First-principles data

amorphous Ga-Zn oxide (Ga:Zn = 2:1), Ga atom (with a share of the trapped electrons; neighbours O at 1.85, 1.88 and 1.93 Å; nearest metal Ga at 2.64 Å; 1.61 Å from the defect) at an O vacancy (charge 0; the missing O was bonded to 3 Ga; nearest metals Ga at 1.4 Å, Ga at 1.6 Å, Ga at 2.3 Å, Zn at 3.2 Å and Ga at 3.3 Å) by r²SCAN (remark: not checked against measurements; a learned potential made the glass; with the core hole its sign may differ) -> Ga 1s XPS binding energy shift (initial-state approximation) referenced to the mean of all Ga sites in the defect-free film -0.06 eV, initial-state contribution to the Ga 1s binding energy shift, referenced to the same atom with no defect present 0.14 eV
amorphous gallium zinc oxide with an atomic Ga:Zn ratio of 5:1, Ga atom (bonded to 5 O; 3.72 Å from the defect) at an O vacancy holding two H (charge 0; as two H on metals; the missing O was bonded to 3 Ga; nearest metals Ga at 1.6 Å, Ga at 2.0 Å, Ga at 2.1 Å, Ga at 3.5 Å and Ga at 3.5 Å) by r²SCAN (remark: not checked against measurements; a learned potential made the glass; with the core hole its sign may differ) -> Ga 1s XPS binding energy shift (initial-state approximation) referenced to the mean of all Ga sites in the defect-free film -0.33 eV, initial-state contribution to the Ga 1s binding energy shift, referenced to the same atom with no defect present -0.39 eV
amorphous In-Ga-Zn oxide (In:Ga:Zn = 3:1:1), Ga atom (bonded to 5 O; 3.38 Å from the defect) at interstitial H (charge -1; as a hydroxyl; nearest metals Ga at 2.5 Å, In at 2.7 Å, In at 3.0 Å, In at 3.0 Å and In at 3.3 Å) by r²SCAN (remark: not checked against measurements; a learned potential made the glass; it may ionize in a larger cell; metals trap two of the electrons, and in HSE06 such forms are almost never as stable as charge +1; includes a lasting rearrangement of the glass; without the cell's charged background, about 0.2 eV higher per unit of positive charge; with the core hole its sign may differ) -> Ga 1s XPS binding energy shift (initial-state approximation) referenced to the mean of all Ga sites in the defect-free film 0.18 eV, initial-state contribution to the Ga 1s binding energy shift, referenced to the same atom with no defect present 0.09 eV
InGaZnO4 (amorphous), Ga atom (bonded to 4 O; 3.34 Å from the defect) at an O vacancy holding two H (charge 0; as two H on metals; the missing O was bonded to 2 In and 1 Zn; nearest metals In at 2.0 Å, In at 2.4 Å, Zn at 3.2 Å, Ga at 3.3 Å and Ga at 3.6 Å) by r²SCAN (remark: not checked against measurements; a learned potential made the glass; with the core hole its sign may differ) -> Ga 1s XPS binding energy shift (initial-state approximation) referenced to the mean of all Ga sites in the defect-free film -0.04 eV, initial-state contribution to the Ga 1s binding energy shift, referenced to the same atom with no defect present 0.01 eV
Ga2O3 (amorphous), Ga atom (bonded to 4 O; 3.80 Å from the defect) at an O vacancy (charge +2; the missing O was bonded to 4 Ga; nearest metals Ga at 2.1 Å, Ga at 2.2 Å, Ga at 2.3 Å, Ga at 2.4 Å and Ga at 3.3 Å) by r²SCAN (remark: not checked against measurements; a learned potential made the glass; without the cell's charged background, about 0.2 eV higher per unit of positive charge; with the core hole its sign may differ) -> Ga 1s XPS binding energy shift (initial-state approximation) referenced to the mean of all Ga sites in the defect-free film -0.20 eV, initial-state contribution to the Ga 1s binding energy shift, referenced to the same atom with no defect present 0.07 eV
a-InGaZnO (In:Ga:Zn = 3:2:1), Ga atom (bonded to 6 O; 3.31 Å from the defect) at interstitial H (charge -1; as H on metal; nearest metals Ga at 1.6 Å, In at 2.5 Å, In at 2.7 Å, Ga at 3.2 Å and Ga at 3.3 Å) by r²SCAN (remark: not checked against measurements; a learned potential made the glass; usually not the lowest form at this charge; includes a lasting rearrangement of the glass; without the cell's charged background, about 0.2 eV higher per unit of positive charge; with the core hole its sign may differ) -> Ga 1s XPS binding energy shift (initial-state approximation) referenced to the mean of all Ga sites in the defect-free film -0.28 eV, initial-state contribution to the Ga 1s binding energy shift, referenced to the same atom with no defect present 0.20 eV
a-InGaZnO (In:Ga:Zn = 1:3:2), Ga atom (bonded to 4 O; 3.77 Å from the defect) at an O vacancy holding one H (charge +1; as H on metal; the missing O was bonded to 1 In and 2 Ga; nearest metals Ga at 1.9 Å, Ga at 1.9 Å, In at 2.7 Å, Zn at 3.4 Å and In at 3.5 Å) by r²SCAN (remark: not checked against measurements; a learned potential made the glass; without the cell's charged background, about 0.2 eV higher per unit of positive charge; with the core hole its sign may differ) -> Ga 1s XPS binding energy shift (initial-state approximation) referenced to the mean of all Ga sites in the defect-free film 0.34 eV, initial-state contribution to the Ga 1s binding energy shift, referenced to the same atom with no defect present 0.04 eV
a-InGaZnO (In:Ga:Zn = 1:3:6), Ga atom (neighbours O at 1.89, 1.90, 1.94 and 2.08 Å; H at 1.64 Å; nearest metal Zn at 2.76 Å; 1.64 Å from the defect) at interstitial H (charge -1; as H on metal; nearest metals Ga at 1.6 Å, Zn at 1.9 Å, Ga at 2.5 Å, Zn at 3.2 Å and Zn at 3.5 Å) by r²SCAN (remark: not checked against measurements; a learned potential made the glass; usually not the lowest form at this charge; without the cell's charged background, about 0.2 eV higher per unit of positive charge; with the core hole its sign may differ) -> Ga 1s XPS binding energy shift (initial-state approximation) referenced to the mean of all Ga sites in the defect-free film -0.29 eV, initial-state contribution to the Ga 1s binding energy shift, referenced to the same atom with no defect present -0.57 eV
amorphous gallium zinc oxide with an atomic Ga:Zn ratio of 1:1, Ga atom (neighbours O at 1.88, 1.88, 1.88 and 1.89 Å; nearest metal Ga at 3.12 Å), pristine, quenched model 1 by r²SCAN (remark: not checked against measurements; a learned potential made the glass) -> Ga 1s XPS binding energy shift (initial-state approximation) referenced to the mean of all Ga sites in the defect-free film 0.32 eV
a-InGaZnO (In:Ga:Zn = 10:1:1), Ga atom (bonded to 4 O; 2.35 Å from the defect) at interstitial H (charge +1; as a hydroxyl; nearest metals Ga at 2.4 Å, In at 2.6 Å, In at 2.9 Å, In at 3.1 Å and In at 3.3 Å) by r²SCAN (remark: not checked against measurements; a learned potential made the glass; includes a lasting rearrangement of the glass; without the cell's charged background, about 0.2 eV higher per unit of positive charge; with the core hole its sign may differ) -> Ga 1s XPS binding energy shift (initial-state approximation) referenced to the mean of all Ga sites in the defect-free film -0.14 eV, initial-state contribution to the Ga 1s binding energy shift, referenced to the same atom with no defect present -0.03 eV
amorphous indium gallium oxide with an atomic In:Ga ratio of 3:1, Ga atom (bonded to 5 O; 3.90 Å from the defect) at an O vacancy holding one H (charge -1; as H on metal; the missing O was bonded to 1 In and 2 Ga; nearest metals Ga at 1.7 Å, Ga at 1.9 Å, In at 2.0 Å, In at 3.2 Å and Ga at 3.2 Å) by r²SCAN (remark: not checked against measurements; a learned potential made the glass; it may ionize in a larger cell; metals trap two of the electrons, and in HSE06 such forms are almost never as stable as charge +1; without the cell's charged background, about 0.2 eV higher per unit of positive charge; with the core hole its sign may differ) -> Ga 1s XPS binding energy shift (initial-state approximation) referenced to the mean of all Ga sites in the defect-free film -0.25 eV, initial-state contribution to the Ga 1s binding energy shift, referenced to the same atom with no defect present -0.04 eV
amorphous indium gallium oxide with an atomic In:Ga ratio of 1:2, Ga atom (neighbours O at 1.85, 1.86 and 1.86 Å; H at 1.53 Å; nearest metal Ga at 2.94 Å; 1.53 Å from the defect) at interstitial H (charge -1; as H on metal; nearest metals Ga at 1.5 Å, Ga at 2.1 Å, In at 2.8 Å, Ga at 2.8 Å and In at 2.9 Å) by r²SCAN (remark: not checked against measurements; a learned potential made the glass; usually not the lowest form at this charge; without the cell's charged background, about 0.2 eV higher per unit of positive charge; with the core hole its sign may differ) -> Ga 1s XPS binding energy shift (initial-state approximation) referenced to the mean of all Ga sites in the defect-free film -0.28 eV, initial-state contribution to the Ga 1s binding energy shift, referenced to the same atom with no defect present -0.43 eV
a-InGaZnO (In:Ga:Zn = 2:3:1), Ga atom (bonded to 4 O; 3.12 Å from the defect) at interstitial H (charge -1; as H on metal; nearest metals Zn at 1.6 Å, Ga at 2.6 Å, Ga at 2.7 Å, Ga at 3.1 Å and Ga at 3.1 Å) by r²SCAN (remark: not checked against measurements; a learned potential made the glass; usually not the lowest form at this charge; without the cell's charged background, about 0.2 eV higher per unit of positive charge; with the core hole its sign may differ) -> Ga 1s XPS binding energy shift (initial-state approximation) referenced to the mean of all Ga sites in the defect-free film -0.12 eV, initial-state contribution to the Ga 1s binding energy shift, referenced to the same atom with no defect present -0.14 eV
amorphous indium gallium oxide with an atomic In:Ga ratio of 1:1, Ga atom (with a share of the trapped electrons; neighbours O at 1.82, 1.86 and 1.90 Å; nearest metal In at 2.60 Å; 4.5 Å from the defect) at interstitial H (charge -1; as a hydroxyl; nearest metals Ga at 2.5 Å, In at 2.6 Å, In at 2.8 Å, In at 2.9 Å and In at 3.0 Å) by r²SCAN (remark: not checked against measurements; a learned potential made the glass; metals trap two of the electrons, and in HSE06 such forms are almost never as stable as charge +1; includes a lasting rearrangement of the glass; without the cell's charged background, about 0.2 eV higher per unit of positive charge; with the core hole its sign may differ) -> Ga 1s XPS binding energy shift (initial-state approximation) referenced to the mean of all Ga sites in the defect-free film -0.25 eV, initial-state contribution to the Ga 1s binding energy shift, referenced to the same atom with no defect present -0.42 eV
amorphous In-Ga oxide (In:Ga = 2:1), Ga atom (bonded to 5 O; 3.06 Å from the defect) at an O vacancy holding one H (charge +1; as H on metal; the missing O was bonded to 2 In and 1 Ga; nearest metals In at 2.0 Å, In at 2.1 Å, Ga at 2.8 Å, In at 3.1 Å and Ga at 3.2 Å) by r²SCAN (remark: not checked against measurements; a learned potential made the glass; includes a lasting rearrangement of the glass; without the cell's charged background, about 0.2 eV higher per unit of positive charge; with the core hole its sign may differ) -> Ga 1s XPS binding energy shift (initial-state approximation) referenced to the mean of all Ga sites in the defect-free film 0.17 eV, initial-state contribution to the Ga 1s binding energy shift, referenced to the same atom with no defect present -0.09 eV
a-InGaZnO (In:Ga:Zn = 5:1:6), Ga atom (bonded to 4 O; 2.57 Å from the defect) at an O vacancy holding two H (charge +2; as one H on metal and a hydroxyl; the missing O was bonded to 3 In; nearest metals In at 2.0 Å, In at 2.3 Å, In at 2.6 Å, In at 2.9 Å and In at 3.3 Å) by r²SCAN (remark: not checked against measurements; a learned potential made the glass; without the cell's charged background, about 0.2 eV higher per unit of positive charge; with the core hole its sign may differ) -> Ga 1s XPS binding energy shift (initial-state approximation) referenced to the mean of all Ga sites in the defect-free film 0.35 eV, initial-state contribution to the Ga 1s binding energy shift, referenced to the same atom with no defect present 0.41 eV
amorphous Ga-Zn oxide (Ga:Zn = 1:2), Ga atom (bonded to 4 O; 3.91 Å from the defect) at an O vacancy (charge +2; the missing O was bonded to 2 Ga and 2 Zn; nearest metals Ga at 2.1 Å, Zn at 2.4 Å, Zn at 2.8 Å, Ga at 3.0 Å and Zn at 3.4 Å) by r²SCAN (remark: not checked against measurements; a learned potential made the glass; includes a lasting rearrangement of the glass; without the cell's charged background, about 0.2 eV higher per unit of positive charge; with the core hole its sign may differ) -> Ga 1s XPS binding energy shift (initial-state approximation) referenced to the mean of all Ga sites in the defect-free film 0.47 eV, initial-state contribution to the Ga 1s binding energy shift, referenced to the same atom with no defect present 0.13 eV
a-InGaZnO (In:Ga:Zn = 2:2:1), Ga atom (bonded to 4 O; 3.91 Å from the defect) at interstitial H (charge -1; as a hydroxyl; nearest metals Zn at 2.3 Å, Ga at 2.4 Å, Ga at 2.4 Å, In at 2.8 Å and In at 2.9 Å) by r²SCAN (remark: not checked against measurements; a learned potential made the glass; it may ionize in a larger cell; metals trap two of the electrons, and in HSE06 such forms are almost never as stable as charge +1; without the cell's charged background, about 0.2 eV higher per unit of positive charge; with the core hole its sign may differ) -> Ga 1s XPS binding energy shift (initial-state approximation) referenced to the mean of all Ga sites in the defect-free film -0.18 eV, initial-state contribution to the Ga 1s binding energy shift, referenced to the same atom with no defect present 0.01 eV
a-InGaZnO (In:Ga:Zn = 1:2:1), Ga atom (bonded to 4 O; 3.91 Å from the defect) at interstitial H (charge -1; as a hydroxyl; nearest metals Ga at 2.4 Å, In at 2.5 Å, Ga at 3.0 Å, In at 3.3 Å and Ga at 3.3 Å) by r²SCAN (remark: not checked against measurements; a learned potential made the glass; metals trap two of the electrons, and in HSE06 such forms are almost never as stable as charge +1; includes a lasting rearrangement of the glass; without the cell's charged background, about 0.2 eV higher per unit of positive charge; with the core hole its sign may differ) -> Ga 1s XPS binding energy shift (initial-state approximation) referenced to the mean of all Ga sites in the defect-free film 0.30 eV, initial-state contribution to the Ga 1s binding energy shift, referenced to the same atom with no defect present 0.08 eV